Task: estimate the r2SCAN+rVV10 result for amorphous Al77La23 oxynitride with 24% N (remark: a learned potential made the glass).
Answer: electronic dielectric constant εel 3.56 and εs 13.4

Q: What does r2SCAN+rVV10 give for amorphous Al0.65Ca0.19B0.16O1.302N0.069 (remark: a learned potential made the glass)?
A: The electronic dielectric constant εel is 2.79 and the εs is 8.81.

Task: estimate the r2SCAN+rVV10 result for amorphous Al40Si40Ca20 oxynitride with 28% N (remark: a learned potential made the glass).
Answer: electronic dielectric constant εel 3.03 and εs 9.10

Q: What does r2SCAN+rVV10 give for amorphous Si70B25Zr5 oxide (remark: a learned potential made the glass)?
A: The electronic dielectric constant εel is 2.20 and the εs is 3.92.